DFT results

Formula  Functional  Cu 3d partial density of states at the Fermi level per eV per Cu atom  Ag 4d partial density of states at the Fermi level per eV per Ag atom
L12-ordered Cu3Ag  r2SCAN meta-GGA  0.088  0.065